Crystal & Space group & Case & Functional & Result \\
\hline
NaYTl₂Cl₆ (sodium yttrium thallium chloride) & No. 148 & (112̄0) surface plane, 11.3 Å slab & HSE06 & electron affinity (EA) 2.78 eV \\
SrMg2As2 & P-3m1 & (10-11) surface, 16.9 Å film & HSE06 & computed bandgap 2.03 eV \\
Hf2BTe & R-3m & - & r2SCAN & D(E) averaged from about 0.4 eV below to about 0.4 eV above EF 0.367 states/eV per atom \\
InTeS & No. 14 & (010) surface plane, 10.4 Å slab & r2SCAN & IP 5.67 eV \\
Fe-Pt-Ni compound Fe₄PtNi₃ & No. 160 & - & r2SCAN & average volume per atom 12.1 Å3/atom \\
TaMoS₃Se & No. 164 & V_Mo⁰, 36-site supercell & optB88-vdW & D(E) averaged from about 0.4 eV below to about 0.4 eV above EF 0.385 states/eV per atom \\
Al4PAsSb2 & Cm & (010) surface, 4.1 Å film & HSE06 & electron affinity (EA) 3.51 eV \\
Y₃GeTe₂ & No. 71 & (100) surface plane, 4.2 Å slab & r2SCAN & D(E) averaged from about 0.2 eV below to about 0.2 eV above EF 0.607 states/eV per atom \\